First-principles data

Ba$_4$AgBi$_3$O$_{12}$ (Im$\bar{3}$m); r2SCAN; Bi 6p orbital occupancy per atom 1.1; bismuth 6p band centre (filled states only, Fermi level at zero) -4.74 eV; O 2p orbital occupancy per atom 5.1; oxygen 2p band centre (filled states only, Fermi level at zero) -2.56 eV
YPd3Al2 (P63/mmc); r2SCAN; Y 4d orbital occupancy per atom 1.9; yttrium 4d band centre (filled states only, Fermi level at zero) -2.58 eV; Pd 4d orbital occupancy per atom 9.3; palladium 4d band centre (filled states only, Fermi level at zero) -3.76 eV; Al 3p orbital occupancy per atom 2.2; aluminum 3p band centre (filled states only, Fermi level at zero) -3.39 eV
K2Ni2TeO6 (C2/m); r2SCAN+U; Te 5p orbital occupancy per atom 1.2; centre of gravity of the occupied Te 5p states with respect to the top of the valence band -5.45 eV; O 2p orbital occupancy per atom 5.1; centre of gravity of the occupied O 2p states with respect to the top of the valence band -2.65 eV
KNa$_2$VBr$_6$ (R3); r2SCAN+U+rVV10; K 3p orbital occupancy per atom 6.0; centre of gravity of the occupied K 3p states with respect to the top of the valence band -12.13 eV; V 3d orbital occupancy per atom 3.4; centre of gravity of the occupied V 3d states with respect to the top of the valence band -1.57 eV; Br 4p orbital occupancy per atom 5.6; centre of gravity of the occupied Br 4p states with respect to the top of the valence band -1.56 eV